First-principles data

| formula | space group | theory | width of the hyperbolic range of photon energy [eV] | chroma C* | lightness L* | redness a* | yellowness b* | least plasma energy over polarisations [eV] |
|---|---|---|---|---|---|---|---|---|
| Ti2Se | Pnnm | r2SCAN+rVV10 | 0.00 | 3 | 78 | 0.00 | 3 | 1.77 |